At the PBEsol level, Si$_{3}$C in R3m shows a basal-plane resistivity scaling figure of merit (ρ$_{0λ}$) of 13.60 10⁻¹⁶ Ω m² and a ρλ along the c-axis of 17.05 10⁻¹⁶ Ω m². According to r2SCAN, intermetallic SrMgLaIn in P4mm has a basal-plane resistivity scaling figure of merit (ρ$_{0λ}$) of 26.12 10⁻¹⁶ Ω m² and a ρλ along the c-axis of 29.45 10⁻¹⁶ Ω m². At the r2SCAN level, CaLaS2 in P4/mmm shows a basal-plane resistivity scaling figure of merit (ρ$_{0λ}$) of 18.48 10⁻¹⁶ Ω m² and a ρλ along the c-axis of 21.62 10⁻¹⁶ Ω m². At the r2SCAN level, Ru2Ni in P-3m1 (+0.8% biaxial strain in the (0001) plane) shows a basal-plane resistivity scaling figure of merit (ρ$_{0λ}$) of 3.920 10⁻¹⁶ Ω m², a ρλ along the c-axis of 5.927 10⁻¹⁶ Ω m², a strain energy of 3.118 meV atom⁻¹ and a mean in-plane normal stress in the tension-positive convention of 4.945 GPa. According to PBEsol, intermetallic Rh$_{3}$Mg$_{2}$In in P4/mmm has a basal-plane resistivity scaling figure of merit (ρ$_{0λ}$) of 9.663 10⁻¹⁶ Ω m², a ρλ along the c-axis of 12.80 10⁻¹⁶ Ω m², a Hill-averaged Poisson ratio of 0.281, a speed of sound (longitudinal, polycrystalline) of 5.257 km s⁻¹, a polycrystalline transverse sound velocity of 2.902 km s⁻¹ and a Θ$_{D}$ (elastic) of 388.8 K. According to PBEsol, LaCuIn in P63/mmc has a basal-plane resistivity scaling figure of merit (ρ$_{0λ}$) of 15.96 10⁻¹⁶ Ω m², a ρλ along the c-axis of 7.386 10⁻¹⁶ Ω m², a Hill-averaged Poisson ratio of 0.304, a speed of sound (longitudinal, polycrystalline) of 3.472 km s⁻¹, a polycrystalline transverse sound velocity of 1.844 km s⁻¹ and a Θ$_{D}$ (elastic) of 215.5 K. At the PBEsol level, intermetallic RhPd in P3m1 shows a basal-plane resistivity scaling figure of merit (ρ$_{0λ}$) of 4.963 10⁻¹⁶ Ω m² and a ρλ along the c-axis of 8.316 10⁻¹⁶ Ω m². At the r2SCAN level, intermetallic TiTaMoRu in P4mm shows a basal-plane resistivity scaling figure of merit (ρ$_{0λ}$) of 7.783 10⁻¹⁶ Ω m² and a ρλ along the c-axis of 10.60 10⁻¹⁶ Ω m². According to r2SCAN, intermetallic ZrTiMo in I4mm has a basal-plane resistivity scaling figure of merit (ρ$_{0λ}$) of 7.010 10⁻¹⁶ Ω m² and a ρλ along the c-axis of 13.38 10⁻¹⁶ Ω m². At the r2SCAN level, LaPdGaAl in R3m shows a basal-plane resistivity scaling figure of merit (ρ$_{0λ}$) of 13.18 10⁻¹⁶ Ω m² and a ρλ along the c-axis of 34.03 10⁻¹⁶ Ω m². At the PBEsol level, CaZn2Ga3 in P6/mmm shows a basal-plane resistivity scaling figure of merit (ρ$_{0λ}$) of 9.814 10⁻¹⁶ Ω m², a ρλ along the c-axis of 9.245 10⁻¹⁶ Ω m², a Hill-averaged Poisson ratio of 0.353, a speed of sound (longitudinal, polycrystalline) of 3.930 km s⁻¹, a polycrystalline transverse sound velocity of 1.872 km s⁻¹ and a Θ$_{D}$ (elastic) of 237.5 K. At the PBEsol level, intermetallic HfPt$_{2}$Ni in I4/mmm shows a basal-plane resistivity scaling figure of merit (ρ$_{0λ}$) of 15.27 10⁻¹⁶ Ω m² and a ρλ along the c-axis of 14.05 10⁻¹⁶ Ω m². According to PBEsol, intermetallic RhPt in R$\bar{3}$m has a basal-plane resistivity scaling figure of merit (ρ$_{0λ}$) of 3.506 10⁻¹⁶ Ω m² and a ρλ along the c-axis of 3.368 10⁻¹⁶ Ω m². At the r2SCAN level, fcc iridium (-1.5% uniaxial strain along [111]) shows a basal-plane resistivity scaling figure of merit (ρ$_{0λ}$) of 3.679 10⁻¹⁶ Ω m², a ρλ along the c-axis of 3.814 10⁻¹⁶ Ω m², a strain energy of 6.518 meV atom⁻¹ and a uniaxial normal stress (compression negative) of -10.08 GPa. At the BEEF-vdW level, intermetallic ZnGa$_{3}$ in P$\bar{6}$m2 (on the lattice of ZnAl3) shows a basal-plane resistivity scaling figure of merit (ρ$_{0λ}$) of 5.230 10⁻¹⁶ Ω m² and a ρλ along the c-axis of 7.092 10⁻¹⁶ Ω m². At the PBEsol level, SrNi2In2 in I4/mmm shows a basal-plane resistivity scaling figure of merit (ρ$_{0λ}$) of 9.784 10⁻¹⁶ Ω m², a ρλ along the c-axis of 13.65 10⁻¹⁶ Ω m², a Hill-averaged Poisson ratio of 0.341, a speed of sound (longitudinal, polycrystalline) of 4.010 km s⁻¹, a polycrystalline transverse sound velocity of 1.971 km s⁻¹ and a Θ$_{D}$ (elastic) of 241.7 K. According to PBEsol, IrRh2 in P-3m1 has a basal-plane resistivity scaling figure of merit (ρ$_{0λ}$) of 3.574 10⁻¹⁶ Ω m² and a ρλ along the c-axis of 4.345 10⁻¹⁶ Ω m². According to PBEsol, Mg2LaInSi in I4mm has a basal-plane resistivity scaling figure of merit (ρ$_{0λ}$) of 20.91 10⁻¹⁶ Ω m², a ρλ along the c-axis of 10.99 10⁻¹⁶ Ω m², a Hill-averaged Poisson ratio of 0.289, a speed of sound (longitudinal, polycrystalline) of 4.578 km s⁻¹, a polycrystalline transverse sound velocity of 2.496 km s⁻¹ and a Θ$_{D}$ (elastic) of 289.9 K. At the PBEsol level, intermetallic SrIr$_{5}$ in P6/mmm (remark: doubtful) shows a basal-plane resistivity scaling figure of merit (ρ$_{0λ}$) of 8.579 10⁻¹⁶ Ω m². At the PBEsol level, strontium silver copper silicide (SrAgCuSi$_{2}$) in I$\bar{4}$m2 shows a basal-plane resistivity scaling figure of merit (ρ$_{0λ}$) of 15.43 10⁻¹⁶ Ω m², a ρλ along the c-axis of 10.81 10⁻¹⁶ Ω m², a Hill-averaged Poisson ratio of 0.257, a speed of sound (longitudinal, polycrystalline) of 5.250 km s⁻¹, a polycrystalline transverse sound velocity of 3.001 km s⁻¹ and a Θ$_{D}$ (elastic) of 377.2 K. According to r2SCAN, titanium niobium carbide (TiNbC$_{2}$) in P$\bar{6}$m2 has a basal-plane resistivity scaling figure of merit (ρ$_{0λ}$) of 22.97 10⁻¹⁶ Ω m² and a ρλ along the c-axis of 7.680 10⁻¹⁶ Ω m². According to PBEsol, intermetallic La$_{2}$NiGa in P4/mmm has a basal-plane resistivity scaling figure of merit (ρ$_{0λ}$) of 14.27 10⁻¹⁶ Ω m², a Hill-averaged Poisson ratio of 0.370, a speed of sound (longitudinal, polycrystalline) of 3.479 km s⁻¹, a polycrystalline transverse sound velocity of 1.578 km s⁻¹ and a Θ$_{D}$ (elastic) of 185.6 K. At the PBEsol level, scandium indium aluminum carbide (Sc$_{2}$InAlC) in P4/mmm shows a basal-plane resistivity scaling figure of merit (ρ$_{0λ}$) of 50.51 10⁻¹⁶ Ω m², a ρλ along the c-axis of 50.92 10⁻¹⁶ Ω m², a Hill-averaged Poisson ratio of 0.195, a speed of sound (longitudinal, polycrystalline) of 6.790 km s⁻¹, a polycrystalline transverse sound velocity of 4.179 km s⁻¹ and a Θ$_{D}$ (elastic) of 537.8 K. According to PBEsol, intermetallic MoRu$_{2}$Ni in P$\bar{6}$m2 (at 3 GPa) has a basal-plane resistivity scaling figure of merit (ρ$_{0λ}$) of 5.357 10⁻¹⁶ Ω m² and a ρλ along the c-axis of 6.238 10⁻¹⁶ Ω m².